Computed values

| crystal | system | functional | remark | result |
|---|---|---|---|---|
| t-phase HfO₂ (space group P42/nmc) with 6.25 cation% Gd and 6.25 cation% Nb | fully relaxed, single Hf₂₈Gd₂Nb₂O₆₄ SQS | r²SCAN | not checked against measurements; the tetragonal cell is distorted, and is tetragonal only on average | shortest lattice parameter of the pseudocubic cell 5.085 Å; intermediate pseudocubic lattice parameter 5.099 Å; pseudocubic long-axis length 5.214 Å |
| baddeleyite-type hafnium oxide | Ni-on-Hf substitution, charge 0, spin 1, about C1 symmetry, nucleus: Ni with 6 O at 1.86 to 2.18 Å, part of the defect and with the most spin | PBEsol on HSE06 geometries | the ground state is unsure; not a gapped ground state in this method | net unpaired spin inside the atomic Voronoi polyhedron 0.918 electrons |
| gas-phase reaction BH2F → BF + H2 | - | ωB97M(2)//PBE0-D3(BJ) | the same calculation in ωB97M-V missed its lab check on main-group barriers | activation enthalpy at 298 K (one step) 408.6 kJ/mol |
| clean TiN(100) | C atom (bonded to F and 2 C; one of 2 alike) of intact adsorbed hexafluorobutadiene, coverage = 0.86/nm2 | RPBE ΔSCF on r²SCAN+rVV10 geometries | not checked against measurements; partly dissociated, with a bond stretched by over 18%; at best metastable, as a reacted form is lower | core-level C 1s binding-energy shift (relative to C bonded to 2 C and F in gaseous C4F6, after adding the adsorbate-free surface's work function) -4.87 eV |
| adsorbate-free Cu (111) facet | Cl atom (in Al2Cl5; bonded to Al; one of 2 alike) of reacted Al2Cl6 (split into Al2Cl5 (on Cu) and Cl (on Cu)), coverage = 1.14/nm2 | PBEsol ΔSCF on r²SCAN+rVV10 geometries | not checked against measurements; other products may be lower | Cl 2p3/2 CLS vs. Al-bonded Cl in gas-phase Al₂Cl₆ (WF of the adsorbate-free surface added) -2.73 eV |
| single Cu adatom on the Ru_0.75Mg_0.25 top layer of Ru(0001) | - | transition-state theory on PBEsol | not checked against measurements; the added element's arrangement is assumed | hopping rate per path in the easiest direction at 25 °C 9.5 s⁻¹; hopping rate per path in the easiest direction at 100 °C 1900 s⁻¹; hopping rate per path in the easiest direction at 250 °C 830000 s⁻¹; hopping rate per path in the easiest direction at 400 °C 2.4e+07 s⁻¹ |
| O vacancy with 2 added H atoms near the monoclinic HfO₂(001)/amorphous SiO₂ interface | 0.5 Å from interface 2 in m-HfO₂ | HSE06 | one site in one model | net spin polarization N↑ − N↓ in charge state +1 1 Bohr magnetons; largest Hirshfeld atomic magnetic moment, on Si, in charge state +1 0.61 Bohr magnetons |
| β-gallium oxide | interstitial H atom complexed with an O self-interstitial, charge -1, C1 but nearly Cs symmetry, local vibrational mode: the highest of 5, mainly a stretch of O-H | r²SCAN | rough, as the stretch pulls hard on its neighbours | harm. freq. 2929 cm-1; wavenumber ν̃ in the harmonic approximation for ²H on the defect's H site 2140 cm-1; harmonic wavenumber after ¹⁶O → ¹⁸O isotopic substitution of the defect's oxygen 2919 cm-1 |
| reaction ZrCl4* → ZrCl3* + Cl* on Si-terminated ZrSi2(021) (axes c < a < b) | - | r²SCAN+rVV10//rev-vdW-DF2 | the same calculation in rev-vdW-DF2 missed its lab check; the barrier may be too low, as DFT didn't follow the whole path | forward activation barrier from the adsorbed reactant 0.05 eV; transition-state energy referenced to the vapor-phase reactant -1.59 eV |
| perovskite polymorph of BaTiO₃ | (111) film at 0% biaxial strain, space group Cm, pseudocubic axes a ≤ b ≤ c | PBEsol | not checked against measurements; functionals give different space groups; the cell is polar, so this may be a frozen ferroelectric's response | formal-charge ionic polarization 22.6 μC/cm2 |
| WOCl4 adsorbed on amorphous Al2O3 with 7.2 OH per nm² | coverage 0.90 per nm², intact | ωB97M-V//r²SCAN+rVV10 | not checked against measurements; one small patch, and a learned potential made the glass; the surface is metastable, as it has a lower form; a bond of the surface opens | ΔE_ads (negative means binding) -1.82 eV |
| amorphous ternary oxide containing gallium and zinc in a mole ratio of 1 to 1 | Zn atom (bonded to 5 O; 3.44 Å from the defect) at interstitial H (charge -1; as H on metal; nearest metals Zn at 1.6 Å, Ga at 2.6 Å, Zn at 2.6 Å, Zn at 3.0 Å and Ga at 3.1 Å) | HSE06 on r²SCAN geometries | such values missed their lab check; a learned potential made the glass; usually not the lowest form at this charge | zinc-67 quadrupolar coupling C_Q 16.9 MHz |